## Ca$_2$Mg$_4$AsBi$_3$ [Cm], +2.4% [001] uniaxial strain, lateral dimensions fixed
PBE results
hole conductivity effective mass (directional harmonic mean): 0.087 m_0
energy relative to the unstrained structure: 3.601 meV atom⁻¹
applied uniaxial stress (σ > 0 for tension): 1.657 GPa

## Si2P2O [Cmc21], +1% biaxial strain in the (001) plane
PBE results
hole conductivity effective mass (directional harmonic mean): 0.887 m_0
energy relative to the unstrained structure: 1.344 meV atom⁻¹
average of the two in-plane principal stresses (tension taken as positive): 1.173 GPa